compound, symmetry, case, functional, result, experiment
Ni3Co6Fe, P4/mmm, -, r2SCAN meta-GGA, calculated density 9.00 g/cm^3; energy above the convex hull of competing phases 65 meV atom⁻¹; cohesion energy 4.70 eV atom⁻¹; N(E_F) 0.78 per eV per atom, -
LiNa2C16Te, R-3m, -, r2SCAN meta-GGA, calculated density 2.44 g/cm^3; energy above the convex hull of competing phases 27 meV atom⁻¹; cohesion energy 6.54 eV atom⁻¹; N(E_F) 0.10 per eV per atom, -
K5Sr2O2, I-42m, -, r2SCAN meta-GGA, calculated density 1.45 g/cm^3; energy above the convex hull of competing phases 61 meV atom⁻¹; cohesion energy 2.76 eV atom⁻¹; N(E_F) 0.41 per eV per atom, -
CsCl-type nickel beryllide, -, -, r2SCAN meta-GGA, calculated density 6.49 g/cm^3; cohesion energy 4.68 eV atom⁻¹; N(E_F) 0.529 per eV per atom, density = 6.252 g/cm³ (X-ray density)
Ce2Rb2S5, Cmce, -, r2SCAN+rVV10, calculated density 4.29 g/cm^3; energy above the convex hull of competing phases 34 meV atom⁻¹; cohesion energy 4.75 eV atom⁻¹, -
BeZr2GeTe, Pmmn, -, r2SCAN+rVV10, calculated density 6.60 g/cm^3; cohesion energy 5.37 eV atom⁻¹; N(E_F) 0.292 per eV per atom, -
NiFe2, I4/mmm, -, r2SCAN meta-GGA, calculated density 8.15 g/cm^3; energy above the convex hull of competing phases 62 meV atom⁻¹; cohesion energy 4.68 eV atom⁻¹; N(E_F) 1.08 per eV per atom, -
Mg3ZnPo4, P-43m, -, r2SCAN+rVV10, calculated density 5.77 g/cm^3; energy above the convex hull of competing phases 14 meV atom⁻¹; cohesion energy 2.72 eV atom⁻¹, -
Mg4PdCu, I422, -, r2SCAN meta-GGA, calculated density 4.05 g/cm^3; energy above the convex hull of competing phases 8 meV atom⁻¹; cohesion energy 2.78 eV atom⁻¹; N(E_F) 0.41 per eV per atom, -
ReTaTe, F-43m, -, r2SCAN meta-GGA, calculated density 13.58 g/cm^3; energy above the convex hull of competing phases 516 meV atom⁻¹; cohesion energy 5.82 eV atom⁻¹; N(E_F) 0.06 per eV per atom, -
Mn6Co5Ge, Cmmm, -, r2SCAN meta-GGA, calculated density 7.96 g/cm^3; energy above the convex hull of competing phases 43 meV atom⁻¹; cohesion energy 4.10 eV atom⁻¹; N(E_F) 0.56 per eV per atom, -
Al2Ag6Ba, C2/m, -, r2SCAN meta-GGA, calculated density 7.15 g/cm^3; cohesion energy 3.03 eV atom⁻¹; N(E_F) 0.375 per eV per atom, -
CuNi6O12, Imm2, -, r2SCAN meta-GGA, calculated density 5.35 g/cm^3; energy above the convex hull of competing phases 20 meV atom⁻¹; cohesion energy 4.38 eV atom⁻¹; N(E_F) 0.26 per eV per atom, -
V2CeSrO8, I-4, no spin, r2SCAN+U, calculated density 4.95 g/cm^3, -
VCr3Mg2O8, R-3m, -, r2SCAN+U, calculated density 4.35 g/cm^3; energy above the convex hull of competing phases 6 meV atom⁻¹, -
NH4In4Br5, Cmm2, -, r2SCAN+rVV10, calculated density 4.48 g/cm^3; cohesion energy 2.94 eV atom⁻¹, -
Ga2As2HBr, R3m, -, r2SCAN+rVV10, calculated density 4.60 g/cm^3; energy above the convex hull of competing phases 22 meV atom⁻¹; cohesion energy 3.09 eV atom⁻¹, -
Y2Cu2O5, P-62m, -, r2SCAN+U, calculated density 5.14 g/cm^3, -
hcp Re, P63/mmc, -, r2SCAN meta-GGA, calculated density 21.06 g/cm^3; cohesion energy 7.39 eV atom⁻¹; N(E_F) 0.709 per eV per atom, "density = 21.03 g/cm³ (293 K), cohesive energy = 774 kJ/mol (sublimation enthalpy to atoms)"
WTaTiMg2N5, P63mc, -, r2SCAN meta-GGA, calculated density 8.89 g/cm^3; energy above the convex hull of competing phases 75 meV atom⁻¹; cohesion energy 6.09 eV atom⁻¹; N(E_F) 0.15 per eV per atom, -
SnCdAg2Se3S, Cm, -, r2SCAN+rVV10, calculated density 5.58 g/cm^3; energy above the convex hull of competing phases 18 meV atom⁻¹; cohesion energy 3.18 eV atom⁻¹, -
Y2NBr2, P-3m1, -, r2SCAN meta-GGA, calculated density 5.05 g/cm^3; energy above the convex hull of competing phases -6 meV atom⁻¹; cohesion energy 5.10 eV atom⁻¹; N(E_F) 0.29 per eV per atom, -
V2CP MAX phase, P63/mmc, -, GGA-PBEsol, calculated density 5.58 g/cm^3; energy above the convex hull of competing phases -33 meV atom⁻¹; N(E_F) 0.44 per eV per atom, density = 5.38 g/cm³ (theoretical density from lattice parameters)
Re8BC, P-6m2, -, r2SCAN meta-GGA, calculated density 19.41 g/cm^3; energy above the convex hull of competing phases 38 meV atom⁻¹; cohesion energy 7.49 eV atom⁻¹; N(E_F) 0.60 per eV per atom, -
Ni4La5C4, I-4m2, -, r2SCAN meta-GGA, calculated density 6.39 g/cm^3; energy above the convex hull of competing phases 10 meV atom⁻¹; cohesion energy 5.59 eV atom⁻¹; N(E_F) 0.48 per eV per atom, -
CoNb4Ge, P4/mcc, -, r2SCAN meta-GGA, calculated density 8.53 g/cm^3; energy above the convex hull of competing phases 34 meV atom⁻¹; cohesion energy 5.99 eV atom⁻¹; N(E_F) 0.81 per eV per atom, -
RuIr4Te6Se4, C2/m, -, r2SCAN+rVV10, calculated density 9.62 g/cm^3; energy above the convex hull of competing phases 38 meV atom⁻¹; cohesion energy 4.56 eV atom⁻¹, -
Ti6Si2B, P-62m, -, r2SCAN meta-GGA, calculated density 4.48 g/cm^3; energy above the convex hull of competing phases -21 meV atom⁻¹; cohesion energy 5.53 eV atom⁻¹; N(E_F) 0.51 per eV per atom, -
Al5Ag, R-3m, -, revTPSS, calculated density 4.16 g/cm^3; N(E_F) 0.31 per eV per atom, -
wurtsalt ZrZnN2, -, -, r2SCAN meta-GGA, calculated density 6.23 g/cm^3; energy above the convex hull of competing phases -57 meV atom⁻¹; cohesion energy 5.30 eV atom⁻¹, -
VSnMgO3F3, Pmn21, -, r2SCAN meta-GGA, calculated density 4.86 g/cm^3; energy above the convex hull of competing phases 27 meV atom⁻¹; cohesion energy 5.18 eV atom⁻¹, -
PbGeTeSe, R3m, -, r2SCAN+rVV10, calculated density 7.14 g/cm^3; cohesion energy 3.40 eV atom⁻¹, -